Calculated properties

[HSE06] CoAg2Cu2 [I4/mmm] (remark: doubtful: it includes the strain energy of another functional's geometry): ΔHf = 0.1 eV atom⁻¹
[r2SCAN] ErCr₂Ga₂ [I4/mmm] (remark: doubtful: it includes the strain energy of another functional's geometry): ΔHf = -0.2 eV atom⁻¹
[WC] KBi₂NbO₆ [R3]: ΔHf = -1.9 eV atom⁻¹
[HSE06+D3(BJ)] Cu₂ZrO₃ [P2₁/m] (remark: doubtful: it includes the strain energy of another functional's geometry): ΔHf = -1.8 eV atom⁻¹
[r2SCAN] Nb₂Co₂In [P4/mbm]: ΔHf = -0.1 eV atom⁻¹
[r2SCAN] ordered Sr₀.₂₅Ca₀.₇₅Au [P3m1]: ΔHf = -0.6 eV atom⁻¹
[r2SCAN] Fe4Co4SiGe3 [P-1] (remark: doubtful): ΔHf = -0.1 eV atom⁻¹
[HSE06] Mg2Pd2Ga [Immm] (remark: doubtful: it includes the strain energy of another functional's geometry): ΔHf = -0.7 eV atom⁻¹
[r²SCAN+rVV10] HgP₂ [R3m]: ΔHf = 0.0 eV atom⁻¹
[HSE06] CuGePS [R3m]: ΔHf = -0.3 eV atom⁻¹
[PBEsol] BeCuGaTe₃ [Cc]: ΔHf = -0.3 eV atom⁻¹
[HSE06] MgZrPd₂ [P4/mmm]: ΔHf = -0.8 eV atom⁻¹